{"compound": "alpha-GaN", "system": "lithium substitutional on gallium complexed with a lithium interstitial defect, charge +1, spin 1, about Cs symmetry, nucleus: Ga with 4 N at 1.91 to 1.98 Å and 1 Li at 2.63 Å, 1.98 Å from the atom with the most spin, mean of 2 alike", "method": "DD-PBE0 on HSE06 geometries", "nuclear quadrupole coupling constant (NQCC) of gallium-69 [MHz]": 21.4, "atomic spin population (Voronoi partitioning) [electrons]": -0.005}
{"compound": "β-Ga2O3", "space_group": "C2/m", "system": "magnesium substitutional on gallium complexed with a gallium self-interstitial, charge +1, spin 1/2, on the Ga site with 6 O at a mean 2.00 Å, about C1 symmetry, nucleus: Ga with 4 O at 1.82 to 2.21 Å and 1 Ga at 2.48 Å, part of the defect and with the most spin", "method": "HSE06", "remark": "this charge is never the stable one", "nuclear quadrupole coupling constant (NQCC) of gallium-69 [MHz]": -20.4, "EFG asymmetry parameter η": 0.78, "atomic spin population (Voronoi partitioning) [electrons]": 0.300, "net s-electron spin within the atom's projector augmented-wave sphere [electrons]": 0.117, "p contribution to the site's PAW-sphere spin magnetisation [electrons]": 0.105, "d-projected spin magnetization within the atom's PAW sphere [electrons]": 0.024}
{"compound": "InGaZnO4", "space_group": "P2/m", "system": "Mg on Zn's site next to W on In's site, Ga and Zn ordered in rows, charge +1, spin 1, on the In site with 6 O at a mean 2.19 Å, about C1 symmetry, nucleus: Ga with 5 O at 1.86 to 2.16 Å, 3.6 Å from the atom with the most spin", "method": "DD-PBE0 on HSE06 geometries", "remark": "sensitive to the k-mesh", "nuclear quadrupole coupling constant (NQCC) of gallium-69 [MHz]": 16.9, "atomic spin population (Voronoi partitioning) [electrons]": 0.002}
{"compound": "α-Al2O3", "space_group": "R-3c", "system": "gallium substitutional on aluminum complexed with a copper interstitial defect, charge +2, spin 1/2, about C1 symmetry, nucleus: Ga with 6 O at 1.86 to 2.17 Å, part of the defect, 3.76 Å from the atom with the most spin", "method": "PBEsol on HSE06 geometries", "nuclear quadrupole coupling constant (NQCC) of gallium-69 [MHz]": 14.7, "atomic spin population (Voronoi partitioning) [electrons]": 0.003}